Crystal	Space group	Case	Theory	Remark	Result
anatase cell of 16 TiO₂ units in which tungsten replaces 1 of the titanium atoms and nitrogen replaces 2 of the oxygen atoms	-	most stable configuration found, stress-free, Pm symmetry	r²SCAN+rVV10	not checked against measurements	share of O in the valence band edge 0.56; share of N in the valence band edge 0.32; share of W in the valence band edge 0.09; share of Ti in the conduction band edge 0.94
α-In₂Se₃-type monolayer AlGaTe₃ (Te-Al-Te-Ga-Te, bottom to top)	-	relative to the fourfold-metal-below polar form and on its lattice, a polar AbBaC stacking	GGA-PBEsol	not checked against measurements; rough, as the gap is nearly or fully closed; the gap closes away from the polar form, so it's sensitive to the k-mesh; the polar form is unstable	energy relative to the polar form 3.23 meV per 5-atom cell
gaseous SnCl4(PH3)⁻	-	doublet, in loosely held pieces, anion of: tetrachloro(phosphine)tin	ωB97X-D3(BJ)	-	shortest Sn-Cl distance 2.385 Å; Sn-P distance 3.852 Å
monoclinic HfO₂	-	nearest-neighbor Sn_Hf–Si_Hf pair, charge +1, spin 1/2, about C1 symmetry, nucleus: Si with 4 O at 1.64 to 1.67 Å, part of the defect, 2.84 Å from the atom with the most spin	HSE	-	net spin on the atom (in its Voronoi cell) -0.006 electrons; net s spin on the atom (in its PAW sphere) -0.002 electrons; net p spin on the atom (in its PAW sphere) -0.004 electrons
one Sr atom on free-standing monolayer 1T-ZrS2 with two S vacancies, one in each face and as close as they can be	-	where it lands	r²SCAN+rVV10	the spin state depends on the k-mesh	Hirshfeld moment of Sr 0.00 μB; net spin moment 0.0 μB
GaAl3P4	P-43m	Re on Ga's site, an ordered alloy	HSE	-	distance from the Re atom to its nearest neighbour, P (charge -1) 2.31 Å; displacement of the Re atom from the lattice site (charge -1) 0.07 Å
AlBr₂ on Al-terminated D0₂₃-ZrAl₃(110)	-	-	RPBE//rev-vdW-DF2	the same calculation in rev-vdW-DF2 missed its lab check	formation energy (against Al(s), HBr(g) and H2(g)) -2.95 eV
reaction MoHCp(CO)3* + O* → MoH(CO)3* + cyclo[CH(O)CHCHCHCH]* on Mo(110) precovered with 11.4 O per nm²	-	lateral cell area: 1.75 nm²	harmonic transition-state theory on RPBE//rev-vdW-DF2	a bond is so stretched that an adsorbate may be little more than its pieces; it may split as it lands; the layer rearranges into a lower form than its reference; the layer has a lower arrangement that the search missed; the barrier may be far too high, as the path may not begin at the reactant's lowest pose; only an estimate, as no saddle converged; may be too fast, as any rise to the separated fragments isn't counted	log10 of the forward rate constant in s⁻¹ (200 °C, per site at unit coverages) -22.6; log10 of the forward rate constant in s⁻¹ (300 °C, per site at unit coverages) -16.0; log10 of the forward rate constant in s⁻¹ (400 °C, per site at unit coverages) -11.4
hexagonal GaN	-	nearest-neighbor Mn_Ga–Cd_Ga pair, charge -1, spin 2, about Cs symmetry, nucleus: Ga with 4 N at 1.91 to 1.95 Å, 3.21 Å from the atom with the most spin, mean of 2 alike	HSE	-	quadrupole coupling eQVzz/h of ⁶⁹Ga -11.6 MHz; field-gradient asymmetry η 0.33; net spin on the atom (in its Voronoi cell) 0.007 electrons; net s spin on the atom (in its PAW sphere) 0.002 electrons; net p spin on the atom (in its PAW sphere) 0.003 electrons; net d spin on the atom (in its PAW sphere) 0.001 electrons
cyclo[CH2CH2CH2CH2CH2CH2CHCH] adsorbed on Rh(100)	-	-	RPBE//rev-vdW-DF2	the same calculation in rev-vdW-DF2 missed its lab check	adsorption energy (negative if bound) -0.37 eV; formation energy (against CH4(g) and H2(g)) 7.70 eV
wurtzite AlN	P6₃mc	nearest-neighbor Zr_Al–Y_Al pair, charge -1, spin 1, about Cs symmetry, nucleus: Al with 4 N at 1.88 to 1.90 Å, 5.41 Å from the atom with the most spin, mean of 2 alike	r²SCAN on HSE06 geometries	sensitive to the k-mesh	quadrupole coupling eQVzz/h of ²⁷Al 1.69 MHz; net spin on the atom (in its Voronoi cell) 0.003 electrons
beta-Si₃N₄	-	nearest-neighbor Va_N–O_N pair, first N site 3-coordinate by Si, mean 1.73 Å, second N site 3-coordinate by Si, mean 1.74 Å, spin-only moments 0 μB (charge -2) and 1 μB (charge -3)	r²SCAN	such values missed their lab check	relaxation energy (charge -2, from the geometry of charge -3) 0.99 eV; Huang Rhys factor (charge -2, from the geometry of charge -3) 25; effective phonon energy (charge -2, along the -2/-3 configuration coordinate) 34 meV; relaxation energy (charge -3, from the geometry of charge -2) 0.97 eV; Huang Rhys factor (charge -3, from the geometry of charge -2) 22; effective phonon energy (charge -3, along the -2/-3 configuration coordinate) 37 meV